Simulation summary

Calculations on orthorhombic Ag2CdGeSe4 in Fmm2, No. 42 with DFT-PBEsol yield an energy relative to the ordered I-4 structure of 8.104 meV per atom.
With revTPSS, we obtain for orthorhombic HgIn2Te4 in Aem2, No. 39 (remark: doubtful: it includes the strain energy of another functional's geometry) an energy relative to the ordered I-4 structure of 8.534 meV per atom.
Calculations on triclinic Ag2ZnSiSe4 in P1, No. 1 with WC (remark: doubtful: it includes the strain energy of another functional's geometry) yield an energy relative to the ordered I-4 structure of 36.78 meV per atom.
Calculations on orthorhombic ordered Sn0.25Ge0.625Si0.125 in Aem2, No. 39 with DFT-PBEsol yield an energy relative to the ordered I-4 structure of 6.455 meV per atom.
With rigid-ion Morse (force field), we obtain for tetragonal SrCaZrTiO6 in P42/m, No. 84 an energy relative to the ordered I-4 structure of 3.282 meV per atom.
Calculations on CdZnSn2Sb4 in Fmm2 with MACE-MPA-0 (machine-learned potential) yield an energy relative to the ordered I-4 structure of -3.101 meV per atom.
Calculations on orthorhombic Cu2InGaSe4 in Fmm2, No. 42 with DFT-PBE yield an energy relative to the ordered I-4 structure of 1.141 meV per atom.
Calculations on orthorhombic ZnGa2Se4 in Fmm2, No. 42 with PET-OMat-S (machine-learned potential) yield an energy relative to the ordered I-4 structure of 6.414 meV per atom.
With DFT-PBEsol, we obtain for AgCuIn2Se4 in Fmm2 an energy relative to the ordered I-4 structure of 1.015 meV per atom.
Calculations on orthorhombic In4PAsSb2 in Fmm2, No. 42 with DFT-PBE (remark: doubtful: it includes the strain energy of another functional's geometry) yield an energy relative to the ordered I-4 structure of 16.33 meV per atom.
With optB88-vdW, we obtain for orthorhombic HgInGaTe4 in Aem2, No. 39 an energy relative to the ordered I-4 structure of 14.89 meV per atom.
Calculations on orthorhombic In2GaAlN4 in Aem2, No. 39 with PW91 (remark: doubtful: it includes the strain energy of another functional's geometry) yield an energy relative to the ordered I-4 structure of 5.825 meV per atom.
Calculations on orthorhombic Ag2GaAlS4 in Fmm2, No. 42 with r2SCAN+rVV10 yield an energy relative to the ordered I-4 structure of 34.46 meV per atom.
Calculations on tetragonal InGaAl2N4 in I-42m, No. 121 with PBEsol+D3(BJ) (remark: doubtful: it includes the strain energy of another functional's geometry) yield an energy relative to the ordered I-4 structure of 6.506 meV per atom.
With PBE0, we obtain for orthorhombic ZnGa2S4 in Aem2, No. 39 (remark: doubtful: it includes the strain energy of another functional's geometry) an energy relative to the ordered I-4 structure of 16.21 meV per atom.